Compound & Case & Theory & Result \\
\hline
otherwise H-passivated Si(001)-2×1 surface with non-rebonded SB steps & reaction SiCl4(g) → SiCl3* + Cl* (dissociative adsorption) at two neighbouring atoms of a step's edge (bare Si and bare Si), 4.73 nm² cell & r²SCAN+rVV10 & R(Si-Si) in the transition-state geometry, new bond 3.08 Å; R(Cl-Si) in the transition-state geometry, new bond 3.58 Å; TS bond length of the Si–Cl bond that is cleaved 2.09 Å; lower bound on the imaginary mode frequency at the first-order saddle point 130 cm^-1 \\
clean Si(001)-(2×1) with a single subsurface C dopant atom just under the site & reaction SiH4(g) → SiH3* + H* (dissociative adsorption) at the two atoms of one dimer (bare Si and bare Si), 2.36 nm² cell & r²SCAN+rVV10 & R(Si-Si) in the transition-state geometry, new bond 3.01 Å; R(H-Si) in the transition-state geometry, new bond 1.64 Å; TS bond length of the Si–H bond that is cleaved 1.66 Å; lower bound on the imaginary mode frequency at the first-order saddle point 159 cm^-1 \\